First-principles data

Cu2MgHfO4 (P2/m) by HSE06 hybrid DFT -> calculated least direct gap 3.40 eV, calculated band gap with spin-orbit coupling 3.39 eV
Be7Al2SiB2O15 (R3m) by HSE06 hybrid DFT -> calculated least direct gap 6.60 eV
LiInP (P6_3/mmc) by HSE06 hybrid DFT -> calculated least direct gap 1.39 eV, calculated band gap with spin-orbit coupling 1.21 eV, density 4.06 g/cm³, energy above competing phases 5 meV/atom
Zn2BeTe3 (Cmc2_1) by HSE06 hybrid DFT -> calculated least direct gap 2.62 eV, calculated band gap with spin-orbit coupling 2.31 eV, density 5.44 g/cm³, energy above competing phases 13 meV/atom